Simulation summary

We ran HSE06 on monoclinic Hf4Ta4Ga3Si [P2] and found that its density of states within about 0.4 eV of the Fermi energy is 0.349 states/eV per atom and its E_mix (ref. HfTaGa and HfTaSi, both Ima2) is -5.306 meV atom⁻¹.

When rhombohedral Rh4Bi3PS4 [R3] is calculated with r2SCAN, the calculated Eg is 0.58 eV.